DFT results

- WO3 (P4/nmm), holes: HSE06 with spin–orbit coupling S at carrier concentration 1e+18 cm⁻³ and T = 300 K 656 μV K⁻¹, S at carrier concentration 1e+19 cm⁻³ and T = 300 K 457 μV K⁻¹, S at carrier concentration 1e+20 cm⁻³ and T = 300 K 259 μV K⁻¹, S at carrier concentration 1e+21 cm⁻³ and T = 300 K 75 μV K⁻¹
- AlCu$_{2}$GaS$_{4}$ (I$\bar{4}$, tetragonal), electrons: HSE06 with spin–orbit coupling S at carrier concentration 1e+18 cm⁻³ and T = 300 K -307 μV K⁻¹, S at carrier concentration 1e+19 cm⁻³ and T = 300 K -131 μV K⁻¹, S at carrier concentration 1e+20 cm⁻³ and T = 300 K -35 μV K⁻¹
- bixbyite yttria, holes: r²SCAN with spin–orbit coupling S at carrier concentration 1e+18 cm⁻³ and T = 300 K 766 μV K⁻¹, S at carrier concentration 1e+19 cm⁻³ and T = 300 K 568 μV K⁻¹, S at carrier concentration 1e+20 cm⁻³ and T = 300 K 369 μV K⁻¹, S at carrier concentration 1e+21 cm⁻³ and T = 300 K 168 μV K⁻¹
- Li$_{2}$P$_{2}$S$_{6}$ (C2/m, monoclinic), electrons: r²SCAN with spin–orbit coupling S at carrier concentration 1e+18 cm⁻³ and T = 300 K -568 μV K⁻¹, S at carrier concentration 1e+19 cm⁻³ and T = 300 K -370 μV K⁻¹, S at carrier concentration 1e+20 cm⁻³ and T = 300 K -182 μV K⁻¹, S at carrier concentration 1e+21 cm⁻³ and T = 300 K -60 μV K⁻¹
- Ba$_{4}$BiInO$_{8}$ (Cmmm, orthorhombic), holes: r²SCAN with spin–orbit coupling S at carrier concentration 1e+18 cm⁻³ and T = 300 K 655 μV K⁻¹, S at carrier concentration 1e+19 cm⁻³ and T = 300 K 457 μV K⁻¹, S at carrier concentration 1e+20 cm⁻³ and T = 300 K 263 μV K⁻¹, S at carrier concentration 1e+21 cm⁻³ and T = 300 K 103 μV K⁻¹
- AgF$_{4}$OV (P2$_{1}$/c, monoclinic), electrons: HSE06 with spin–orbit coupling (remark: The electrons are so heavy that they may hop rather than move in bands, which the calculation assumes) S at carrier concentration 1e+18 cm⁻³ and T = 300 K -857 μV K⁻¹, S at carrier concentration 1e+19 cm⁻³ and T = 300 K -659 μV K⁻¹, S at carrier concentration 1e+20 cm⁻³ and T = 300 K -460 μV K⁻¹, S at carrier concentration 1e+21 cm⁻³ and T = 300 K -259 μV K⁻¹
- SrHfV2O8 (C2/m), holes: HSE06 with spin–orbit coupling S at carrier concentration 1e+18 cm⁻³ and T = 300 K 629 μV K⁻¹, S at carrier concentration 1e+19 cm⁻³ and T = 300 K 432 μV K⁻¹, S at carrier concentration 1e+20 cm⁻³ and T = 300 K 239 μV K⁻¹, S at carrier concentration 1e+21 cm⁻³ and T = 300 K 92 μV K⁻¹
- CsH$_{6}$Li$_{2}$N$_{3}$ (Cmcm, orthorhombic), holes: r²SCAN with spin–orbit coupling S at carrier concentration 1e+18 cm⁻³ and T = 300 K 595 μV K⁻¹, S at carrier concentration 1e+19 cm⁻³ and T = 300 K 398 μV K⁻¹, S at carrier concentration 1e+20 cm⁻³ and T = 300 K 208 μV K⁻¹, S at carrier concentration 1e+21 cm⁻³ and T = 300 K 63 μV K⁻¹
- zincblende beryllium selenide (F$\bar{4}$3m, cubic), holes: r²SCAN with spin–orbit coupling S at carrier concentration 1e+18 cm⁻³ and T = 300 K 490 μV K⁻¹, S at carrier concentration 1e+19 cm⁻³ and T = 300 K 295 μV K⁻¹, S at carrier concentration 1e+20 cm⁻³ and T = 300 K 126 μV K⁻¹, S at carrier concentration 1e+21 cm⁻³ and T = 300 K 43 μV K⁻¹
- La3SbO7 (Cmcm), electrons: HSE06 with spin–orbit coupling S at carrier concentration 1e+18 cm⁻³ and T = 300 K -422 μV K⁻¹, S at carrier concentration 1e+19 cm⁻³ and T = 300 K -230 μV K⁻¹, S at carrier concentration 1e+20 cm⁻³ and T = 300 K -78 μV K⁻¹
- FNaO$_{4}$SZn (C2/c, monoclinic), holes: r²SCAN with spin–orbit coupling S at carrier concentration 1e+18 cm⁻³ and T = 300 K 767 μV K⁻¹, S at carrier concentration 1e+19 cm⁻³ and T = 300 K 569 μV K⁻¹, S at carrier concentration 1e+20 cm⁻³ and T = 300 K 371 μV K⁻¹, S at carrier concentration 1e+21 cm⁻³ and T = 300 K 174 μV K⁻¹
- LiNO3·3H2O (Cmcm), n-type conduction: r²SCAN with spin–orbit coupling S at carrier concentration 1e+18 cm⁻³ and T = 300 K -645 μV K⁻¹, S at carrier concentration 1e+19 cm⁻³ and T = 300 K -447 μV K⁻¹, S at carrier concentration 1e+20 cm⁻³ and T = 300 K -254 μV K⁻¹, S at carrier concentration 1e+21 cm⁻³ and T = 300 K -89 μV K⁻¹
- Sb$_{2}$SrZn$_{2}$ (P$\bar{3}$m1, trigonal), holes: HSE06 with spin–orbit coupling S at carrier concentration 1e+18 cm⁻³ and T = 300 K 233 μV K⁻¹, S at carrier concentration 1e+19 cm⁻³ and T = 300 K 172 μV K⁻¹, S at carrier concentration 1e+20 cm⁻³ and T = 300 K 51 μV K⁻¹
- C$_{2}$H$_{10}$Ce$_{2}$F$_{10}$N$_{2}$ (C2/c, monoclinic), electrons: r²SCAN with spin–orbit coupling (remark: The electrons are so heavy that they may hop rather than move in bands, which the calculation assumes) S at carrier concentration 1e+18 cm⁻³ and T = 300 K -827 μV K⁻¹, S at carrier concentration 1e+19 cm⁻³ and T = 300 K -628 μV K⁻¹, S at carrier concentration 1e+20 cm⁻³ and T = 300 K -430 μV K⁻¹, S at carrier concentration 1e+21 cm⁻³ and T = 300 K -231 μV K⁻¹
- Cd$_{2}$MgO$_{3}$ (Cmc2$_{1}$, orthorhombic), electrons: HSE06 with spin–orbit coupling S at carrier concentration 1e+18 cm⁻³ and T = 300 K -328 μV K⁻¹, S at carrier concentration 1e+19 cm⁻³ and T = 300 K -147 μV K⁻¹, S at carrier concentration 1e+20 cm⁻³ and T = 300 K -40 μV K⁻¹
- GaSe$_{2}$ (P$\bar{1}$, triclinic), electrons: r²SCAN with spin–orbit coupling (remark: The undoped crystal's own electrons and holes change the coefficient by 10 μV/K or more up to 10¹⁸ per cm³ at 900 K, and the second set's often at heavier doping and lower temperature too. Those values hang on the gap, and on giving electrons and holes the same relaxation time. r2SCAN usually makes a gap too narrow. HSE06 gives these bands a gap of 1.34 eV) S at carrier concentration 1e+18 cm⁻³ and T = 300 K -377 μV K⁻¹, S at carrier concentration 1e+19 cm⁻³ and T = 300 K -191 μV K⁻¹, S at carrier concentration 1e+20 cm⁻³ and T = 300 K -70 μV K⁻¹, S at carrier concentration 1e+21 cm⁻³ and T = 300 K -25 μV K⁻¹
- Sr2Ti6O11N2 (Cm), holes: HSE06 with spin–orbit coupling (remark: The holes are so heavy that they may hop rather than move in bands, which the calculation assumes) S at carrier concentration 1e+18 cm⁻³ and T = 300 K 706 μV K⁻¹, S at carrier concentration 1e+19 cm⁻³ and T = 300 K 508 μV K⁻¹, S at carrier concentration 1e+20 cm⁻³ and T = 300 K 309 μV K⁻¹, S at carrier concentration 1e+21 cm⁻³ and T = 300 K 104 μV K⁻¹
- Hf$_{3}$O$_{8}$Si (I$\bar{4}$2m, tetragonal), holes: HSE06 with spin–orbit coupling S at carrier concentration 1e+18 cm⁻³ and T = 300 K 705 μV K⁻¹, S at carrier concentration 1e+19 cm⁻³ and T = 300 K 507 μV K⁻¹, S at carrier concentration 1e+20 cm⁻³ and T = 300 K 315 μV K⁻¹, S at carrier concentration 1e+21 cm⁻³ and T = 300 K 160 μV K⁻¹
- CdCu$_{2}$Se$_{3}$SiTe (Cm, monoclinic), holes: r²SCAN with spin–orbit coupling (remark: The undoped crystal's own electrons and holes change the coefficient by 10 μV/K or more up to 10¹⁸ per cm³ at 600 K and up to 10¹⁹ at 900 K, and the second set's often at heavier doping and lower temperature too. Those values, of which some even have their sign reversed, hang on the gap, and on giving electrons and holes the same relaxation time. r2SCAN usually makes a gap too narrow. HSE06 gives these bands a gap of 1.28 eV) S at carrier concentration 1e+18 cm⁻³ and T = 300 K 469 μV K⁻¹, S at carrier concentration 1e+19 cm⁻³ and T = 300 K 285 μV K⁻¹, S at carrier concentration 1e+20 cm⁻³ and T = 300 K 151 μV K⁻¹, S at carrier concentration 1e+21 cm⁻³ and T = 300 K 76 μV K⁻¹
- MgAl$_{2}$S$_{4}$ (magnesium thioaluminate) (R$\bar{3}$m, rhombohedral), holes: r²SCAN with spin–orbit coupling S at carrier concentration 1e+18 cm⁻³ and T = 300 K 635 μV K⁻¹, S at carrier concentration 1e+19 cm⁻³ and T = 300 K 438 μV K⁻¹, S at carrier concentration 1e+20 cm⁻³ and T = 300 K 253 μV K⁻¹, S at carrier concentration 1e+21 cm⁻³ and T = 300 K 83 μV K⁻¹
- Ag2InGaTe2Se2 (C2), electrons: r²SCAN with spin–orbit coupling (remark: The undoped crystal's own electrons and holes change the coefficient by 10 μV/K or more up to 10¹⁸ per cm³ at 900 K, and the second set's often at heavier doping and lower temperature too. Those values hang on the gap, and on giving electrons and holes the same relaxation time. r2SCAN usually makes a gap too narrow. HSE06 gives these bands a gap of 0.99 eV) S at carrier concentration 1e+18 cm⁻³ and T = 300 K -180 μV K⁻¹, S at carrier concentration 1e+19 cm⁻³ and T = 300 K -60 μV K⁻¹
- HfMgO$_{6}$Sc$_{2}$ (R3, rhombohedral), electrons: r²SCAN with spin–orbit coupling S at carrier concentration 1e+18 cm⁻³ and T = 300 K -803 μV K⁻¹, S at carrier concentration 1e+19 cm⁻³ and T = 300 K -604 μV K⁻¹, S at carrier concentration 1e+20 cm⁻³ and T = 300 K -407 μV K⁻¹, S at carrier concentration 1e+21 cm⁻³ and T = 300 K -216 μV K⁻¹
- BaSrMgBi2 (Cmc21), holes: r²SCAN with spin–orbit coupling (remark: The undoped crystal's own electrons and holes change the coefficient by 10 μV/K or more up to 10¹⁹ per cm³ at 600 K and up to 10¹⁹ at 900 K, and the second set's often at heavier doping and lower temperature too. Those values, of which some even have their sign reversed, hang on the gap, and on giving electrons and holes the same relaxation time. r2SCAN usually makes a gap too narrow. HSE06 gives these bands a gap of 0.32 eV) S at carrier concentration 1e+18 cm⁻³ and T = 300 K 322 μV K⁻¹, S at carrier concentration 1e+19 cm⁻³ and T = 300 K 151 μV K⁻¹, S at carrier concentration 1e+20 cm⁻³ and T = 300 K 67 μV K⁻¹
- ordered Ba$_{0.5}$Sr$_{1.5}$Sn (Pmc2$_{1}$, orthorhombic), electrons: r²SCAN with spin–orbit coupling (remark: The undoped crystal's own electrons and holes change the coefficient by 10 μV/K or more up to 10¹⁸ per cm³ at 600 K and up to 10¹⁹ at 900 K, and the second set's often at heavier doping and lower temperature too. Those values hang on the gap, and on giving electrons and holes the same relaxation time. r2SCAN usually makes a gap too narrow. HSE06 gives these bands a gap of 0.55 eV) S at carrier concentration 1e+18 cm⁻³ and T = 300 K -328 μV K⁻¹, S at carrier concentration 1e+19 cm⁻³ and T = 300 K -150 μV K⁻¹, S at carrier concentration 1e+20 cm⁻³ and T = 300 K -51 μV K⁻¹, S at carrier concentration 1e+21 cm⁻³ and T = 300 K -37 μV K⁻¹
- C2H4AgN5O5 (Cc), n-type conduction: r²SCAN with spin–orbit coupling (remark: The electrons are so heavy that they may hop rather than move in bands, which the calculation assumes) S at carrier concentration 1e+18 cm⁻³ and T = 300 K -777 μV K⁻¹, S at carrier concentration 1e+19 cm⁻³ and T = 300 K -579 μV K⁻¹, S at carrier concentration 1e+20 cm⁻³ and T = 300 K -380 μV K⁻¹, S at carrier concentration 1e+21 cm⁻³ and T = 300 K -180 μV K⁻¹
- Bi2Sn4Se7 (C2/m), electrons: HSE06 with spin–orbit coupling S at carrier concentration 1e+18 cm⁻³ and T = 300 K -60 μV K⁻¹, S at carrier concentration 1e+19 cm⁻³ and T = 300 K -73 μV K⁻¹, S at carrier concentration 1e+20 cm⁻³ and T = 300 K -104 μV K⁻¹, S at carrier concentration 1e+21 cm⁻³ and T = 300 K -9 μV K⁻¹
- C12H24MgO2 (P-1), electrons: HSE06 with spin–orbit coupling S at carrier concentration 1e+18 cm⁻³ and T = 300 K -659 μV K⁻¹, S at carrier concentration 1e+19 cm⁻³ and T = 300 K -461 μV K⁻¹, S at carrier concentration 1e+20 cm⁻³ and T = 300 K -266 μV K⁻¹, S at carrier concentration 1e+21 cm⁻³ and T = 300 K -93 μV K⁻¹
- F$_{6}$GeZn$_{2}$ (P$\bar{3}$1m, trigonal), electrons: HSE06 with spin–orbit coupling S at carrier concentration 1e+18 cm⁻³ and T = 300 K -437 μV K⁻¹, S at carrier concentration 1e+19 cm⁻³ and T = 300 K -244 μV K⁻¹, S at carrier concentration 1e+20 cm⁻³ and T = 300 K -86 μV K⁻¹, S at carrier concentration 1e+21 cm⁻³ and T = 300 K -22 μV K⁻¹
- Ba3AsN (P63/mmc), holes: r²SCAN with spin–orbit coupling (remark: The undoped crystal's own electrons and holes change the coefficient by 10 μV/K or more up to 10¹⁸ per cm³ at 900 K, and the second set's often at heavier doping and lower temperature too. Those values hang on the gap, and on giving electrons and holes the same relaxation time. r2SCAN usually makes a gap too narrow. HSE06 gives these bands a gap of 1.40 eV) S at carrier concentration 1e+18 cm⁻³ and T = 300 K 357 μV K⁻¹, S at carrier concentration 1e+19 cm⁻³ and T = 300 K 176 μV K⁻¹, S at carrier concentration 1e+20 cm⁻³ and T = 300 K 69 μV K⁻¹, S at carrier concentration 1e+21 cm⁻³ and T = 300 K 55 μV K⁻¹
- ReTeS (F-43m), electrons: HSE06 with spin–orbit coupling S at carrier concentration 1e+18 cm⁻³ and T = 300 K -485 μV K⁻¹, S at carrier concentration 1e+19 cm⁻³ and T = 300 K -289 μV K⁻¹, S at carrier concentration 1e+20 cm⁻³ and T = 300 K -118 μV K⁻¹, S at carrier concentration 1e+21 cm⁻³ and T = 300 K -49 μV K⁻¹
- Rb2CuTaS4 (Fddd), holes: HSE06 with spin–orbit coupling S at carrier concentration 1e+18 cm⁻³ and T = 300 K 714 μV K⁻¹, S at carrier concentration 1e+19 cm⁻³ and T = 300 K 516 μV K⁻¹, S at carrier concentration 1e+20 cm⁻³ and T = 300 K 318 μV K⁻¹, S at carrier concentration 1e+21 cm⁻³ and T = 300 K 127 μV K⁻¹
- rhombohedral beta-copper thiocyanate, electrons: HSE06 with spin–orbit coupling S at carrier concentration 1e+18 cm⁻³ and T = 300 K -700 μV K⁻¹, S at carrier concentration 1e+19 cm⁻³ and T = 300 K -502 μV K⁻¹, S at carrier concentration 1e+20 cm⁻³ and T = 300 K -305 μV K⁻¹, S at carrier concentration 1e+21 cm⁻³ and T = 300 K -122 μV K⁻¹